Computed values

According to r2SCAN+rVV10, Y₂S₃ in Pnma has a D_calc of 4.25 g/cm3, a signed distance to the hull of all other phases (positive above) of -39 meV atom⁻¹ and a cohesive energy Ec of 6.01 eV atom⁻¹. As measured, Y2S3 (P21/m) has a cohesive energy of 5.91 eV per atom (heats of formation). As measured, Y2S3 (monoclinic, P21/m) has a density of 3.87 g/cm³ (theoretical density).

According to r2SCAN, Zn₂SnGeP₄ in I4̄ (carriers: electrons, per-atom: 0.05) has a superconducting critical temperature Tc with 0.05 added electrons per atom in r2SCAN of 5.2 K, an anisotropic Tc at a doping of 0.05 electrons per atom (r2SCAN) of 5.4 K, a r2SCAN electron-phonon coupling constant λ at a doping of 0.05 electrons per atom of 0.67 and a logarithmic average phonon frequency ω_log at a doping of 0.05 electrons per atom in r2SCAN of 16.5 meV.

At the r2SCAN level, Co2Al4O9 in P-3c1 shows a shear modulus of 165 GPa and a Young's modulus of 408 GPa.

At the r2SCAN level, ThGeO₄ in I4₁/amd shows a D_calc of 7.09 g/cm3, a signed distance to the hull of all other phases (positive above) of -9 meV atom⁻¹ and a cohesive energy Ec of 6.55 eV atom⁻¹. Experimentally, it has a density of 7.08 g/cm³ (zircon (β), directly measured density).

According to r2SCAN+rVV10, Bi2O2ICl2 in P-1 has an atomic volume of 23.9 Å^3/atom.

According to r2SCANh, CaIn₂O₄ in Fd3̄m has an atomic volume of 14.2 Å^3/atom.

According to HSE06+D3, AlTe in P6₃/mmc has an atomic volume of 29.5 Å^3/atom.

According to HSE06+D3, HfSn₂S₆ in P3̄1m has a computed Eg of 1.39 eV.

At the Boltzmann equation in r2SCAN+rVV10, with S's mass set to 79 level, RbTlCdS3 in Cc (temperature: 300, mass of: S, mass: 79.0) shows a coherence fraction κC/(κP + κC) at 300 K from r2SCAN BTE calculations with one element's mass modified of 52.35 %, a 4-phonon to total scattering rate ratio τ_4ph⁻¹/τ_tot⁻¹ for heat-carrying modes with one element's mass rescaled (phonon BTE, r2SCAN, 300 K) of 23.1 %, a mean free path Λ50 at which the normalized cumulative κ_lat reaches 0.5 (r²SCAN BTE, one element's mass modified, T = 300 K) of 13.4 nm, a lattice thermal conductivity along the a axis at 300 K from the Boltzmann transport equation in r2SCAN with the atomic mass of one element changed of 0.43 W m-1 K-1, a b-axis lattice thermal conductivity at 300 K (BTE, r2SCAN) with the atomic mass of one element changed of 0.44 W m-1 K-1 and a phonon thermal conductivity in the c direction at 300 K from the BTE with r2SCAN force constants and one element assigned a different mass of 0.26 W m-1 K-1.

At the HSE06 level, stannite-type Cu₂HgGeS₄ shows a largest principal value of the lattice thermal conductivity tensor at 300 K (HSE06, phonon BTE) of 2.37 W m-1 K-1.

According to HSE06, Cu₂TiSe₃ in C222 has a computed lowest direct bandgap of 1.52 eV.

According to r2SCAN+rVV10, Rb₂Mn₃Te₄ in Ibam (temperature: 300) (remark: without scattering by spins) has a maximum directional lattice thermal conductivity at 300 K from the Boltzmann transport equation with r2SCAN of 1.03 W m-1 K-1, a Tr(κL)/3 of the isotopically pure material at 300 K (BTE, r2SCAN functional) of 0.92 W m-1 K-1, a κph,a (300 K, r2SCAN BTE) of 1.02 W m-1 K-1, a κ_lat,b (300 K, BTE, r2SCAN) of 1.03 W m-1 K-1 and a κL along c at 300 K (r2SCAN-BTE) of 0.68 W m-1 K-1.